1. β-trisilicon tetranitride (0001) (P6<sub>3</sub>/m), 5.9 Å film: GGA-PBEsol ionization potential 6.1 eV
2. ZnCd3Se4 (I-42m): SevenNet-l3i5+D3(BJ) (machine-learned potential) volume 24 Å³ per atom
3. TiSSe (R3m): PBE+D3(BJ) volume 20 Å³ per atom
4. GaAl<sub>4</sub>P<sub>5</sub> (11-20) (R3m), 3.9 Å film: GGA-PBEsol ionization potential 5.9 eV
5. zinc silicon nitride (P3m1): GGA-PBEsol elastic constant C13 90.87 GPa, elastic constant C33 401.6 GPa, elastic constant C44 73.02 GPa, Poisson's ratio (Hill average) 0.281, longitudinal speed of sound in a polycrystal 8.006 km/s, transverse speed of sound in a polycrystal 4.421 km/s
6. SnSi3 (P-3m1), (10-10) surface, 3.5 Å film, hydrogen-capped: revTPSS electron affinity 3.5 eV
7. CsMn<sub>2</sub>P<sub>2</sub> (I4/mmm), tellurium replacing phosphorus, 1 in 10: GGA-PBE lattice constant a 3.833 Å, lattice constant c 15.03 Å, mean distance from the doped site to its 4 nearest neighbours 2.553 Å, change in volume per atom 2.453 %
8. In8P6AsSb (Cm): B3LYP theoretical band gap 0.6 eV
9. Hf<sub>2</sub>ZrSSe<sub>5</sub> (Cm), 2D sheet, 1 layer: DFT-LDA (remark: doubtful) electron affinity 5.3 eV
10. Pb<sub>6</sub>S<sub>5</sub>Se (110) (P2/m), 11.1 Å film: GGA-PBE mean distance to the nearest neighbour 2.785 Å, distance between the film's outermost nuclei 9.649 Å, shortest distance between two atoms 2.672 Å
11. CeHf3O8 (Pm-3m): HSEsol theoretical band gap 3.9 eV
12. HfGeO4 (Cmmm): GGA-PBEsol hole mass (harmonic mean over directions) 1.643 m_e